Calculated properties

Formula & Symmetry & Functional & Result \\
\hline
Cs5SiP3 & Pnma & r2SCAN+rVV10 & minimum Si–P interatomic distance 2.19 Å; minimum Cs–P interatomic distance 3.48 Å; NN Cs–Cs separation 3.65 Å \\
ScRh$_{2}$Sn$_{2}$ & Pmmn, no. 59 & r²SCAN & minimum Rh–Sn interatomic distance 2.69 Å; minimum Sc–Rh interatomic distance 2.72 Å \\
Cs$_{3}$Sm$_{2}$TbSe$_{6}$ & C2/m, no. 12 & r2SCAN+rVV10 & minimum Tb–Se interatomic distance 2.90 Å; minimum Sm–Se interatomic distance 2.94 Å; minimum Cs–Se interatomic distance 3.56 Å \\
Sr$_{2}$PdCuSb$_{2}$ & P$\bar{6}$m2, no. 187 & r2SCAN+rVV10 & minimum Cu–Sb interatomic distance 2.60 Å; minimum Pd–Sb interatomic distance 2.60 Å; minimum Sr–Pd interatomic distance 3.44 Å \\
Pb$_{3}$UO$_{6}$ & Pnma, no. 62 & r²SCAN & minimum U–O interatomic distance 2.01 Å; minimum Pb–O interatomic distance 2.23 Å \\
KCd(CO$_{3}$)$_{2}$ & C2/c, no. 15 & r²SCAN & minimum C–O interatomic distance 1.27 Å; minimum Cd–O interatomic distance 2.25 Å; minimum K–O interatomic distance 2.67 Å \\
Rh2TeSCl2 & Cm & r2SCAN+rVV10 & minimum Rh–S interatomic distance 2.31 Å; minimum Rh–Cl interatomic distance 2.44 Å; minimum Rh–Te interatomic distance 2.53 Å \\
InSnCl$_{3}$ & R$\bar{3}$, no. 148 & r2SCAN+rVV10 & minimum Sn–Cl interatomic distance 2.60 Å; minimum In–Cl interatomic distance 3.07 Å \\
Ba$_{3}$CuSb$_{2}$O$_{9}$ & Cmc2$_{1}$, no. 36 & r²SCAN & minimum Sb–O interatomic distance 1.93 Å; minimum Cu–O interatomic distance 1.98 Å; minimum Ba–O interatomic distance 2.67 Å \\
Ba$_{3}$OS$_{2}$ & C2/c, no. 15 & r2SCAN+rVV10 & minimum Ba–O interatomic distance 2.44 Å; minimum Ba–S interatomic distance 3.13 Å \\
Ru$_{3}$Ge$_{7}$ & Im$\bar{3}$m, no. 229 & r²SCAN & minimum Ru–Ge interatomic distance 2.53 Å \\
SbBr5Cl6 & P-1 & r2SCAN+rVV10 & minimum Sb–Cl interatomic distance 2.36 Å; NN Br–Br separation 2.38 Å \\
CrFe$_{2}$Rh$_{9}$ & P4/mmm, no. 123 & r²SCAN & minimum Fe–Rh interatomic distance 2.66 Å; minimum Cr–Rh interatomic distance 2.67 Å; NN Rh–Rh separation 2.67 Å \\
C$_{16}$H$_{14}$O$_{4}$ & Cc, no. 9 & r2SCAN+rVV10 & minimum C–H interatomic distance 1.08 Å; minimum C–O interatomic distance 1.22 Å; NN C–C separation 1.38 Å \\
Ca$_{8}$Rh$_{2}$Pt & Cm, no. 8 & r²SCAN & minimum Ca–Rh interatomic distance 2.82 Å; minimum Ca–Pt interatomic distance 2.97 Å \\
HfIrIn & P$\bar{6}$2m, no. 189 & r²SCAN & minimum Ir–In interatomic distance 2.70 Å; minimum Hf–Ir interatomic distance 2.88 Å \\